Within DFT-LDA, Lu substituting for Ca in CaAuBi in F-43m (1 in 8) is found to have a DOS within ~0.4 eV of E_F of 0.245 states/eV per atom.

Within r²SCAN+rVV10, a neutral vacancy on the S sublattice (V_S) in thiospinel Sc2MnS4 (28-atom supercell) (remark: not the ground state; doubtful: the moment doesn't fit the electron count, so bands are partly filled on this k-mesh) is found to have a net magnetic moment of the simulation cell (spin only) of 18.35 μB and a largest local magnetic moment (spin contribution) of 4.316 μB.

A neutral Cd-on-Te antisite (Cd_Te) (site 2 of 7) in rhombohedral Cd6HgTe7 in R3m (relative to the pure elements, supercell of 42 atoms) was studied in DFT (PBEsol) (remark: doubtful), where its formation enthalpy equals 2.88 eV.

A neutral vanadium-on-Hf antisite (site 3 of 4) in triclinic VHf4TaC6 in P1 (36-atom supercell) was studied in mBEEF, where its DOS within ~0.4 eV of E_F equals 0.326 states/eV per atom.

Within DFT-LDA, MgSnGe2O7 in C2 is found to have a computed largest spacing between adjacent energy levels near the Fermi level of 2.867 eV and a computed energy of the lowest unoccupied state relative to the highest occupied state of 2.867 eV.

Within DFT (PBEsol), a neutral Al vacancy (next to 9 Al, 1 Ru and 2 Y) in YRuAl11 in P-1 (26-atom cell) is found to have a DOS within ~0.4 eV of E_F of 0.403 states/eV per atom.

A neutral P-on-As antisite (next to 4 In) in In3Ga3P4As2 in Pmm2 (24-atom cell, from the pure elements) was studied in DFT-LDA (remark: doubtful: it includes the strain energy of another functional's geometry), where its formation enthalpy equals -0.05 eV.

A substitutional Bi impurity at the Te site (Bi_Te) in chalcopyrite silver indium ditelluride (site fraction 1/16) was studied in HISS (remark: doubtful), where its computed largest spacing between adjacent energy levels near the Fermi level equals 0.583 eV and its computed energy of the lowest unoccupied state relative to the highest occupied state equals 0.583 eV. In the lab, undoped AgInTe2 (chalcopyrite, I-42d) shows a band gap of 0.96 eV.

Within OFR2, a neutral Sc-on-Sn antisite (Sc_Sn) in tetragonal MgSc2Sn in P4/mmm (relative to the pure elements, supercell of 32 atoms) (remark: doubtful: it includes the strain energy of another functional's geometry) is found to have a formation enthalpy of 2.44 eV.

Within DFT (PBEsol), a (1 1 0)-oriented surface of cubic barium boride in Pm-3m (d_slab = 12.0 Å) is found to have an E_surf of 2.83 J/m2.

Within DFT (PBEsol), a film with its surfaces parallel to the (10-10) planes of BaSr (≈11 Å thick, Ba → Ca substitution at the outermost Ba sites) is found to have a DOS within ~0.2 eV of E_F of 1.531 states/eV per atom.

Within MACE-MPA-0 (machine-learned potential), a neutral vacancy on the Si sublattice (V_Si) (site 4 of 6) in monoclinic SnSi3C in Cm (relative to the pure elements, supercell of 30 atoms) is found to have a formation enthalpy of -0.96 eV.